DFT results

O-covered Mo(110) (0.50 ML, threefold sites, 2×1), C atom (in C6H18HfN3; bonded to 3 H and N; one of 6 alike) of reacted Hf(NMe2)4 (split into C6H18HfN3 (on Mo and O) and C2H6N (on Mo)), adsorbed at a surface density of 0.89 × 10¹⁴ per cm² by r2SCAN+rVV10 (remark: other products may be lower) => min. C-H bond distance 1.09 Å, largest bonded C–H distance 1.10 Å, C–N bond length 1.47 Å, vertical distance above the highest heavy atom of the adsorbate-free surface 2.1 Å
dried amorphous SiO2, with strained, exposed Si and 1.4 free OH per nm², C atom (bonded to 3 H and C) of intact adsorbed MeCHO, coverage 0.69 per nm² by r2SCAN+rVV10 (remark: one small patch, and a learned potential made the glass; the surface is metastable, as it has a lower form; at best metastable, as a reacted form is lower) => min. C-H bond distance 1.09 Å, largest bonded C–H distance 1.10 Å, carbon–carbon bond length 1.46 Å, vertical distance above the highest heavy atom of the adsorbate-free surface 0.5 Å
pristine TiN(100), C atom (in C6H18HfN3; bonded to 3 H and N; one of 6 alike) of the adsorbed product of the step Hf(NMe2)4 → Hf(NMe2)3* + NMe2*, adsorbed at a surface density of 0.86 × 10¹⁴ per cm² by r2SCAN+rVV10 (remark: the program warned about the relaxation's electronic state; the product may have lower forms) => min. C-H bond distance 1.09 Å, largest bonded C–H distance 1.10 Å, C–N bond length 1.46 Å, vertical distance above the highest heavy atom of the adsorbate-free surface 2.8 Å
H-terminated Si(100)-(2×1) (one H per dimer atom), C atom (in C3H7Cl2Si; bonded to 2 H and 2 C) of the adsorbed product of the step Si-H* + Si(nPr)Cl3 → Si-Si(nPr)Cl2* + HCl, adsorbed at a surface density of 0.85 × 10¹⁴ per cm² by r2SCAN+rVV10 (remark: the product may have lower forms) => min. C-H bond distance 1.09 Å, largest bonded C–H distance 1.10 Å, lower end of the C–C bond-length range 1.52 Å, C-C bond length (max) 1.53 Å, vertical distance above the highest heavy atom of the adsorbate-free surface 2.8 Å
bare W(110) surface, C atom (in C8H22MoN4; bonded to 2 H and N, and to W of the surface) of reacted Mo(NMe2)4 (split into C8H22MoN4 (on W) and 2 × H (on W)), adsorbed at a surface density of 0.88 × 10¹⁴ per cm² by r2SCAN+rVV10 (remark: other products may be lower) => min. C-H bond distance 1.08 Å, largest bonded C–H distance 1.10 Å, C–N bond length 1.46 Å, d(C–W_surf) 2.26 Å, vertical distance above the highest heavy atom of the adsorbate-free surface 2.2 Å
HfO2 (amorphous, 6.7 surface OH per nm²), C atom (bonded to 2 H, N and C) of intact adsorbed BuNH2, adsorbed at a surface density of 0.84 × 10¹⁴ per cm² by r2SCAN+rVV10 (remark: one small patch, and a learned potential made the glass) => min. C-H bond distance 1.09 Å, largest bonded C–H distance 1.10 Å, C–N bond length 1.48 Å, carbon–carbon bond length 1.52 Å, vertical distance above the highest heavy atom of the adsorbate-free surface -0.8 Å
anatase TiO2(001) hydroxylated to 4.7 terminal OH groups/nm², C atom (in C8H25HfN4; bonded to 3 H and N; one of 8 alike) of reacted Hf(NMe2)4 (turned into C8H25HfN4 (with H from the slab, on O and Ti)), adsorbed at a surface density of 0.78 × 10¹⁴ per cm² by r2SCAN+rVV10 (remark: the real surface's full reconstruction is left out; other products may be lower) => min. C-H bond distance 1.09 Å, largest bonded C–H distance 1.10 Å, C–N bond length 1.45 Å, vertical distance above the highest heavy atom of the adsorbate-free surface 1.5 Å
Ru(0001), with a quarter layer of O in hcp hollows (2×2), C atom (bonded to 2 H, N and C; C-N 1.48 Å, C-C 1.54 Å) of intact adsorbed trimethyl(pyrrolidino)silane, coverage 0.99 per nm² by r2SCAN+rVV10 => min. C-H bond distance 1.09 Å, largest bonded C–H distance 1.10 Å, vertical distance above the highest heavy atom of the adsorbate-free surface 2.9 Å
pristine C54 TiSi2(001), C atom (in CH3; bonded to 3 H, and to Si and Ti of the surface) of reacted GaMe3 (split into C2H6Ga (on Si and Ti) and CH3 (on Si and Ti)), adsorbed at a surface density of 0.64 × 10¹⁴ per cm² by r2SCAN+rVV10 (remark: the thin slab distorts; the surface is metastable, as it has a lower form; other products may be lower) => min. C-H bond distance 1.09 Å, largest bonded C–H distance 1.12 Å, d(C–Si_surf) 1.95 Å, d(C–Ti_surf) 2.70 Å, vertical distance above the highest heavy atom of the adsorbate-free surface 2.0 Å
gaseous bis(dimethylamino)dimethylsilane (SiMe2(NMe2)2), C atom (bonded to 3 H and N; one of 4 alike), isolated molecule by r2SCAN+rVV10 => min. C-H bond distance 1.09 Å, largest bonded C–H distance 1.10 Å, C–N bond length 1.45 Å
gaseous (2,4-dimethylpentadienyl)(ethylcyclopentadienyl)ruthenium (Ru(EtCp)(dmpd)), C atom (bonded to 2 H, C and Ru; one of 2 alike), isolated molecule by r2SCAN+rVV10 => min. C-H bond distance 1.08 Å, largest bonded C–H distance 1.09 Å, carbon–carbon bond length 1.43 Å, C–Ru bond length 2.16 Å
pristine RuAl(110), C atom (in CH3; bonded to 3 H, and to 2 Ru of the surface) of reacted AlMe2(OiPr) (split into C4H10AlO (on Al and Ru) and CH3 (on Ru)), adsorbed at a surface density of 1.00 × 10¹⁴ per cm² by r2SCAN+rVV10 (remark: other products may be lower) => min. C-H bond distance 1.09 Å, largest bonded C–H distance 1.17 Å, minimum adsorbate–substrate bond length d(C–Ru) 2.19 Å, longest adsorbate–surface C–Ru bond 2.40 Å, vertical distance above the highest heavy atom of the adsorbate-free surface 1.9 Å
gaseous (di-sec-butylamino)silane (SiH3(NsBu2)), C atom (bonded to 2 H and 2 C; one of 2 alike), free gas-phase molecule by r2SCAN+rVV10 => min. C-H bond distance 1.09 Å, largest bonded C–H distance 1.10 Å, lower end of the C–C bond-length range 1.52 Å, C-C bond length (max) 1.53 Å
hydroxylated w-ZnO(0001) with a bridging OH coverage of 5.6 nm⁻², C atom (in C6H18HfN3; bonded to 3 H and N; one of 6 alike) of the adsorbed product of the step O-H* + Hf(NMe2)4 → O-Hf(NMe2)3* + HNMe2, adsorbed at a surface density of 0.92 × 10¹⁴ per cm² by r2SCAN+rVV10 (remark: the slab has an unscreened polarization field; the product may have lower forms) => min. C-H bond distance 1.09 Å, largest bonded C–H distance 1.10 Å, C–N bond length 1.45 Å, vertical distance above the highest heavy atom of the adsorbate-free surface 4.1 Å
α-Al2O3 (0001) (hydroxylated, bridging OH: 15.3 nm⁻²), C atom (in a molecule with no bond to the surface; bonded to 3 H and O) of intact adsorbed MeOH, adsorbed at a surface density of 0.73 × 10¹⁴ per cm² by r2SCAN+rVV10 => min. C-H bond distance 1.09 Å, largest bonded C–H distance 1.10 Å, C–O bond length 1.42 Å, vertical distance above the highest heavy atom of the adsorbate-free surface 3.1 Å
gaseous (cyclopentadienyl)tris(dimethylamido)titanium (TiCp(NMe2)3), C atom (bonded to 3 H and N; one of 6 alike), isolated molecule by r2SCAN+rVV10 => min. C-H bond distance 1.09 Å, largest bonded C–H distance 1.10 Å, C–N bond length 1.45 Å
Si0.5Ge0.5(100) passivated with OH on the Si end and H on the Ge end of every dimer, switching sides from one dimer to the next in the row, C atom (in C3H9Si; bonded to 3 H and Si; one of 3 alike) of the adsorbed product of the step O-H* + SiMe3(NMe2) → O-SiMe3* + HNMe2, adsorbed at a surface density of 0.82 × 10¹⁴ per cm² by r2SCAN+rVV10 (remark: one random arrangement of the alloy; the product may have lower forms) => min. C-H bond distance 1.09 Å, largest bonded C–H distance 1.10 Å, C–Si bond length 1.87 Å, vertical distance above the highest heavy atom of the adsorbate-free surface 0.8 Å
bare a-InGaZnO4 surface, C atom (in C8H24N4Ta; bonded to 3 H and N; one of 8 alike) of the adsorbed product of the step Ta(NMe2)5 → Ta(NMe2)4* + NMe2*, adsorbed at a surface density of 0.86 × 10¹⁴ per cm² by r2SCAN+rVV10 (remark: one small patch, and a learned potential made the glass; the product may have lower forms) => min. C-H bond distance 1.09 Å, largest bonded C–H distance 1.10 Å, C–N bond length 1.48 Å, vertical distance above the highest heavy atom of the adsorbate-free surface -0.3 Å
bare Ir(111) surface, C atom (bonded to 2 H and 2 C; one of 2 alike) of intact adsorbed (1,3-cyclohexadiene)(methylcyclopentadienyl)iridium, adsorbed at a surface density of 0.98 × 10¹⁴ per cm² by r2SCAN+rVV10 (remark: partly dissociated, with a bond stretched by over 18%) => min. C-H bond distance 1.09 Å, largest bonded C–H distance 1.10 Å, lower end of the C–C bond-length range 1.51 Å, C-C bond length (max) 1.54 Å, vertical distance above the highest heavy atom of the adsorbate-free surface 5.2 Å
pristine NiAl(110), C atom (in CH3; bonded to 3 H, and to Al and 2 Ni of the surface) of reacted InMe3 (split into C2H6In (on Al and Ni) and CH3 (on Al and Ni)), adsorbed at a surface density of 1.08 × 10¹⁴ per cm² by r2SCAN+rVV10 (remark: other products may be lower) => min. C-H bond distance 1.10 Å, largest bonded C–H distance 1.11 Å, d(C–Al_surf) 2.16 Å, d(C–Ni_surf) 2.24 Å, vertical distance above the highest heavy atom of the adsorbate-free surface 1.6 Å
β-Si3N4(0001) (6.0 NH2/nm², 6.0 NH/nm²), C atom (in C6H20N4Ta; bonded to 3 H and N; one of 6 alike) of the adsorbed product of the step N-Ta(NMe2)4* + NH3 → N-Ta(NH2)(NMe2)3* + HNMe2 (earlier: Ta(NMe2)5 binds at N-H and loses NMe2 as HNMe2), adsorbed at a surface density of 0.67 × 10¹⁴ per cm² by r2SCAN+rVV10 (remark: the product may have lower forms) => min. C-H bond distance 1.09 Å, largest bonded C–H distance 1.10 Å, C–N bond length 1.45 Å, vertical distance above the highest heavy atom of the adsorbate-free surface 3.6 Å
gaseous (tert-butylimido)tris(diethylamido)niobium (Nb(NtBu)(NEt2)3), C atom (bonded to 2 H, N and C; one of 6 alike), free gas-phase molecule by r2SCAN+rVV10 => min. C-H bond distance 1.09 Å, largest bonded C–H distance 1.10 Å, C–N bond length 1.46 Å, carbon–carbon bond length 1.53 Å
clean (100) surface of germanium with p(2×2) ordering of buckled dimers, C atom (in C2H6N; bonded to 3 H and N; one of 2 alike) of the adsorbed product of the step SiMe3(NMe2) → SiMe3* + NMe2*, adsorbed at a surface density of 0.78 × 10¹⁴ per cm² by r2SCAN+rVV10 (remark: the product may have lower forms) => min. C-H bond distance 1.09 Å, largest bonded C–H distance 1.10 Å, C–N bond length 1.45 Å, vertical distance above the highest heavy atom of the adsorbate-free surface 1.5 Å
pristine (0001) facet of hexagonal-phase La2O3, C atom (in C3H9Si; bonded to 3 H and Si; one of 2 alike) of the adsorbed product of the step SiMe3(NMe2) → SiMe3* + NMe2*, adsorbed at a surface density of 0.83 × 10¹⁴ per cm² by r2SCAN+rVV10 (remark: the product may have lower forms) => min. C-H bond distance 1.09 Å, largest bonded C–H distance 1.10 Å, C–Si bond length 1.86 Å, vertical distance above the highest heavy atom of the adsorbate-free surface 3.1 Å
clean Si-Co-Si trilayer-terminated CoSi2(111), C atom (in C2H5; bonded to 2 H and C, and to Si of the surface; one of 2 alike) of reacted AlEt3 (split into C2H5Al (on Co and Si) and 2 × C2H5 (on Si)), adsorbed at a surface density of 0.91 × 10¹⁴ per cm² by r2SCAN+rVV10 (remark: other products may be lower) => min. C-H bond distance 1.09 Å, largest bonded C–H distance 1.10 Å, carbon–carbon bond length 1.52 Å, d(C–Si_surf) 1.92 Å, vertical distance above the highest heavy atom of the adsorbate-free surface 1.9 Å
gaseous triethoxyphosphine (P(OEt)3), C atom (bonded to 2 H, O and C; one of 3 alike), free gas-phase molecule by r2SCAN+rVV10 => min. C-H bond distance 1.09 Å, largest bonded C–H distance 1.10 Å, C–O bond length 1.44 Å, carbon–carbon bond length 1.51 Å